Simulation summary

## purple gold (AuAl₂), +2.4% biaxial strain in the (001) plane
EAM (force field) results
minimum optical phonon frequency ω_min at the Γ point (imaginary modes negative): 166.8 cm-1